Simulation summary

NiCoMnTe3 [P21/m] by r2SCAN+rVV10 → Ni-site μ<sub>spin</sub> magnitude (incl. SOC) 0.45 μ_B, Co-site μ<sub>spin</sub> magnitude (incl. SOC) 1.81 μ_B, Mn-site μ<sub>spin</sub> magnitude (incl. SOC) 3.83 μ_B
monoclinic Ca<sub>3</sub>IrO<sub>6</sub> [P2<sub>1</sub>/c], (001) slab, top layer O, then 2 Ca, from the bulk band edges by HSE → electron affinity (EA) 3.73 eV
orthorhombic Hf<sub>3</sub>N<sub>2</sub>O<sub>3</sub> [Cmcm], Cr at the Hf position, site 8f at 0 0.14 0.56 by r2SCAN with HSE06 band edges → unpaired-electron count n<sub>unp</sub> at a net charge of +2 0.00, unpaired-electron count n<sub>unp</sub> at a net charge of +1 1, unpaired-electron count n<sub>unp</sub> at a net charge of 0 2, unpaired-electron count n<sub>unp</sub> at a net charge of -1 3, unpaired-electron count n<sub>unp</sub> at a net charge of -2 4
triclinic HO<sub>8</sub>P<sub>2</sub>RbZn<sub>2</sub> [P-1], vanadium at the Zn position, site 2i at 0.31 0.39 0.89, in the growth that favours it most by r2SCAN with HSE06 band edges → defect formation energy E^f for a mid-gap Fermi level 1.10 eV